According to DFT-HSE06, monoclinic MoO6U (P21/c) has a computed smallest direct gap of 4.23 eV and a computed SOC-corrected band gap of 3.90 eV. At the r²SCAN+U level, BaTi2O5 (Pnma) shows a modulus of elasticity in shear of 56 GPa and a Young's modulus of 144 GPa. Measurements on GaLiS2 (Pna21) find a density of 2.94 g/cm³ (calculated X-ray density). At the r²SCAN+rVV10 level, orthorhombic GaLiS2 shows a density of 2.95 g/cm3, an energy relative to competing phases of -97 meV per atom and a cohesion energy of 3.89 eV per atom. At the DFT-r2SCAN level, eta-carbide CCo2W4 shows a mean atomic volume of 12.7 Å3/atom. At the DFT-r2SCAN level, orthorhombic GeS2Sc4 (Cmcm) shows a Wulff shape elongation of 1.1, a flatness of the equilibrium crystal habit of 1.03, a proportion of the equilibrium particle surface occupied by the dominant facet type of 49 %, a weighted surface energy γ̄ (Wulff shape) of 1.02 J m-2, an energy of formation for a particle 5 nanometres in size of -1.373 eV per atom and a Wulff crystal sphericity of 0.91. According to DFT-r2SCAN, the (10-1) surface of monoclinic C7Nb10 (C2/m) has an electron work function of 3.85 eV. At the DFT-r2SCAN level, orthorhombic O3Sn2Sr (Pcca) shows a mean atomic volume of 23.7 Å3/atom. At the DFT-r2SCAN level, ZnAlAsSe (R3m) shows a mean atomic volume of 22.8 Å3/atom. According to DFT-r2SCAN, hexagonal B16Sc7Ti (P6/mmm) has a magnetic moment of 0.00 μB/atom. According to r²SCAN+rVV10, orthorhombic CuNi2Ti (Pmmn) has a modulus of elasticity in shear of 75 GPa and a Young's modulus of 199 GPa. According to the study of doping limits (r²SCAN+rVV10, against HSE06's band edges), cubic IrSbTe (P213) has an EC − EF at the n-type doping limit of -0.24 eV and a p-type Fermi-level pinning energy above the valence-band maximum of 0.20 eV. According to DFT-r2SCAN, hexagonal HfSc (P-6m2) has a density of 8.00 g/cm3, an energy relative to competing phases of 39 meV per atom, a cohesion energy of 5.16 eV per atom and a DOS at EF of 1.12 per eV per atom. According to revTPSS, miassite (Rh17S15) has an E_f of -0.36 eV per atom. At the DFT-r2SCAN level, orthorhombic LiN2V (Pna21) shows a mean atomic volume of 11.2 Å3/atom. According to DFT-r2SCAN, TaW4 (R-3m) (slab: large) has an Ead of F using r²SCAN of -1.641 eV. According to DFT-r2SCAN, orthorhombic Cu6PbSn (Pmm2) has a density of 10.01 g/cm3, an energy relative to competing phases of 115 meV per atom, a cohesion energy of 3.57 eV per atom and a DOS at EF of 0.25 per eV per atom.